{"compound": "aqueous conversion of [Co(C2H5O7P2)(H2O)4]⁻ (octahedral, quartet, ligand bound by 2 phosphoryl O, protonated at alcohol O and phosphoryl O) to [Co(C2H5O7P2)(H2O)3]⁻ (trigonal bipyramidal, quartet, ligand bound by 2 phosphoryl O, protonated at alcohol O and phosphoryl O)", "system": "balanced by liquid water; ligand, in any protonation state: 1-hydroxyethane-1,1-diphosphonate", "method": "r2SCAN-D4/SMD//B3LYP-D4 with no outer waters", "remark": "not checked against measurements", "standard Gibbs free energy change at 25 °C [kJ/mol]": 11.9}